Task: estimate the rSCAN result for tetragonal Nb$_{2}$Al (space group No. 139) (remark: doubtful: it includes the strain energy of another functional's geometry).
Answer: enthalpy of formation -0.2 eV per atom

Task: estimate the r2SCAN result for SrCu2SiSe4 (space group I222).
Answer: enthalpy of formation -0.8 eV per atom

Q: What does LDA give for tetragonal TaFeNi$_{2}$ (space group No. 123) (remark: doubtful: it includes the strain energy of another functional's geometry)?
A: The enthalpy of formation is -0.3 eV per atom.

Q: What does PET-OMat-S (machine-learned potential) give for orthorhombic MgZn$_{2}$SSe$_{2}$ (space group No. 36)?
A: The enthalpy of formation is -0.9 eV per atom.